DFT results

Nb$_3$Mo$_3$Al$_2$ [Pmm2, orthorhombic] by MACE-MPA-0 (machine-learned potential) => VRH shear modulus G 76.72 GPa, E$_{VRH}$ 201.0 GPa, ν$_{VRH}$ 0.310, longitudinal sound velocity v$_l$ (polycrystalline) 5.964 km/s, shear sound speed (polycrystalline) 3.129 km/s, Debye temperature derived from elastic moduli 409.8 K
Na3VO4 [P-43m] by PET-OMat-S (machine-learned potential) => VRH shear modulus G 23.62 GPa, E$_{VRH}$ 60.97 GPa, C$_{11}$ 75.20 GPa, C$_{12}$ 35.11 GPa, C$_{44}$ 26.36 GPa, ν$_{VRH}$ 0.290
SrZrAs$_2$O$_8$ [C2/m, monoclinic] by MACE-MPA-0 (machine-learned potential) => VRH shear modulus G 32.56 GPa, E$_{VRH}$ 81.22 GPa, maximum zone-centre vibrational frequency of the computational cell 890.7 1/cm, ν$_{VRH}$ 0.247, longitudinal sound velocity v$_l$ (polycrystalline) 4.936 km/s, shear sound speed (polycrystalline) 2.860 km/s
Hg3ZnS3Se [P3m1] by GGA-PBEsol => VRH shear modulus G 16.82 GPa, E$_{VRH}$ 46.10 GPa, C$_{11}$ 77.47 GPa, C$_{12}$ 47.65 GPa, C$_{13}$ 44.89 GPa, C$_{33}$ 108.6 GPa
NaTlSeS$_2$ [Cc, monoclinic] by PET-MAD-S 1.6 (machine-learned potential) => VRH shear modulus G 9.43 GPa, E$_{VRH}$ 24.26 GPa, maximum zone-centre vibrational frequency of the computational cell 456.2 1/cm, ν$_{VRH}$ 0.286, longitudinal sound velocity v$_l$ (polycrystalline) 2.652 km/s, shear sound speed (polycrystalline) 1.451 km/s
Li2BaSrAs2 [P-3m1] by SevenNet-l3i5 (machine-learned potential) => VRH shear modulus G 22.65 GPa, E$_{VRH}$ 56.30 GPa, C$_{11}$ 72.82 GPa, C$_{12}$ 17.47 GPa, C$_{13}$ 25.77 GPa, C$_{33}$ 48.07 GPa
LiScCl$_4$ [P2/m, monoclinic] by PET-OMAD-S+D3(BJ) (machine-learned potential) => VRH shear modulus G 12.71 GPa, E$_{VRH}$ 32.00 GPa, ν$_{VRH}$ 0.259
B2 LiPd by PET-OMAD-S (machine-learned potential) => VRH shear modulus G 34.45 GPa, E$_{VRH}$ 90.69 GPa, C$_{11}$ 109.8 GPa, C$_{12}$ 68.40 GPa, C$_{44}$ 48.46 GPa, maximum zone-centre vibrational frequency of the computational cell 425.7 1/cm
Cs$_2$GeCl$_4$Br$_2$ [I4/mmm, tetragonal] by DFT-LDA => VRH shear modulus G 9.65 GPa, E$_{VRH}$ 24.75 GPa, C$_{11}$ 33.59 GPa, C$_{12}$ 10.17 GPa, C$_{13}$ 14.79 GPa
CsZnSb [P6$_3$/mmc, hexagonal] by PET-MAD-S 1.6 (machine-learned potential) => VRH shear modulus G 19.05 GPa, E$_{VRH}$ 45.71 GPa, C$_{11}$ 68.82 GPa, C$_{12}$ 17.20 GPa, C$_{13}$ 7.02 GPa, C$_{33}$ 39.48 GPa
TiCoIrAl [Pmmm, orthorhombic] by PET-OMat-S (machine-learned potential) => VRH shear modulus G 80.34 GPa, E$_{VRH}$ 210.9 GPa, ν$_{VRH}$ 0.312, longitudinal sound velocity v$_l$ (polycrystalline) 5.453 km/s, shear sound speed (polycrystalline) 2.848 km/s, Debye temperature derived from elastic moduli 396.8 K
Heusler YCu$_2$In by PET-OMAD-S (machine-learned potential) => VRH shear modulus G 36.76 GPa, E$_{VRH}$ 97.11 GPa, C$_{11}$ 128.1 GPa, C$_{12}$ 71.53 GPa, C$_{44}$ 43.80 GPa, ν$_{VRH}$ 0.321
Co$_2$Al$_3$RuCu$_2$ [I4mm, tetragonal] by PET-OMat-S (machine-learned potential) (remark: doubtful: it relaxed to a cell whose proportions differ from the given one's by over 8%) => VRH shear modulus G 59.27 GPa, E$_{VRH}$ 157.8 GPa, maximum zone-centre vibrational frequency of the computational cell 385.9 1/cm, formation energy referenced to the P4/mmm phases of CoRu$_2$Cu and CoAl$_2$Cu -8.625 meV/atom, ν$_{VRH}$ 0.331, longitudinal sound velocity v$_l$ (polycrystalline) 5.756 km/s
Na$_3$Sc$_2$AlSb$_3$H$_3$ [R3, rhombohedral] by PET-MAD-S 1.6+D3(BJ) (machine-learned potential) (remark: doubtful: the cell is unstable against strain in DFT) => VRH shear modulus G 10.96 GPa, E$_{VRH}$ 30.14 GPa, C$_{11}$ 68.32 GPa, C$_{12}$ 59.14 GPa, C$_{13}$ 15.83 GPa, C$_{33}$ 58.46 GPa
ordered In$_{0.5}$Ga$_{0.5}$S$_{0.5}$Se$_{0.5}$ [Pmn2$_1$, orthorhombic] by PET-MAD-S 1.6 (machine-learned potential) (remark: doubtful: it relaxed to a cell whose proportions differ from the given one's by over 8%) => VRH shear modulus G 16.57 GPa, E$_{VRH}$ 39.93 GPa, ν$_{VRH}$ 0.205, longitudinal sound velocity v$_l$ (polycrystalline) 3.009 km/s, shear sound speed (polycrystalline) 1.832 km/s, Debye temperature derived from elastic moduli 206.4 K
MnSiO$_3$ [Pmma, orthorhombic] by rVV10 (remark: not the ground state) => VRH shear modulus G 24.35 GPa, E$_{VRH}$ 64.69 GPa, max. atomic spin moment m$_s$ 4.181 μB, ν$_{VRH}$ 0.328
ordered K$_{0.5}$Na$_{0.5}$CaClBr$_2$ [Amm2, orthorhombic] by PET-OMat-S (machine-learned potential) => VRH shear modulus G 6.21 GPa, E$_{VRH}$ 16.55 GPa, maximum zone-centre vibrational frequency of the computational cell 221.2 1/cm, formation energy referenced to the Cmcm phases of KCaClBr$_2$ and NaCaClBr$_2$ 2.275 meV/atom, ν$_{VRH}$ 0.333, longitudinal sound velocity v$_l$ (polycrystalline) 2.930 km/s
SrCuGa [P6$_3$/mmc, hexagonal] by PET-OMAD-S (machine-learned potential) => VRH shear modulus G 15.03 GPa, E$_{VRH}$ 40.27 GPa, C$_{11}$ 84.62 GPa, C$_{12}$ 59.15 GPa, C$_{13}$ 32.54 GPa, C$_{33}$ 33.44 GPa
ordered CuInS$_{1.5}$Te$_{0.5}$ [C2, monoclinic] by GGA-PBEsol => VRH shear modulus G 24.49 GPa, E$_{VRH}$ 65.60 GPa, ν$_{VRH}$ 0.340, longitudinal sound velocity v$_l$ (polycrystalline) 4.357 km/s, shear sound speed (polycrystalline) 2.148 km/s, Debye temperature derived from elastic moduli 253.6 K
ordered Hg$_{0.75}$Zn$_{0.25}$Se$_{0.25}$Te$_{0.75}$ [R3m, rhombohedral] by PET-OMAD-S (machine-learned potential) => VRH shear modulus G 13.57 GPa, E$_{VRH}$ 36.97 GPa, C$_{11}$ 66.01 GPa, C$_{12}$ 34.24 GPa, C$_{13}$ 31.49 GPa, C$_{33}$ 74.63 GPa
Ta$_4$MoPd [P4/mmm, tetragonal] by EAM (force field) => VRH shear modulus G 67.41 GPa, E$_{VRH}$ 181.3 GPa, C$_{11}$ 247.2 GPa, C$_{12}$ 164.0 GPa, C$_{13}$ 165.8 GPa, C$_{33}$ 268.6 GPa
Sc$_3$Sb$_2$S [Immm, orthorhombic] by PET-OMAD-S (machine-learned potential) => VRH shear modulus G 43.54 GPa, E$_{VRH}$ 110.3 GPa, ν$_{VRH}$ 0.267, longitudinal sound velocity v$_l$ (polycrystalline) 5.144 km/s, shear sound speed (polycrystalline) 2.900 km/s, Debye temperature derived from elastic moduli 343.1 K
YSc$_2$AlInN$_5$ [Cm, monoclinic] by PET-OMAD-S+D3(BJ) (machine-learned potential) => VRH shear modulus G 125.0 GPa, E$_{VRH}$ 308.6 GPa, maximum zone-centre vibrational frequency of the computational cell 652.8 1/cm, ν$_{VRH}$ 0.234, longitudinal sound velocity v$_l$ (polycrystalline) 7.910 km/s, shear sound speed (polycrystalline) 4.662 km/s
Al3In2P4Sb [P1] by PET-MAD-S 1.6 (machine-learned potential) => VRH shear modulus G 35.46 GPa, E$_{VRH}$ 90.28 GPa, maximum zone-centre vibrational frequency of the computational cell 419.9 1/cm, formation energy referenced to the I-4 phases of In$_5$P$_4$Sb and Al$_5$P$_4$Sb 6.443 meV/atom, ν$_{VRH}$ 0.273, estimated Vickers hardness (empirical correlation) 5.354 GPa